With DFT (r2SCAN), we obtain for Cd4SeSTe2 in Aem2 a GH of 15.17 GPa, a Young's modulus (Voigt–Reuss–Hill average) of 41.14 GPa, a Poisson's ratio from the Hill-averaged bulk and shear moduli of 0.356, a polycrystalline P-wave velocity of 3.518 km s⁻¹ and a S-wave velocity of the polycrystalline material of 1.665 km s⁻¹.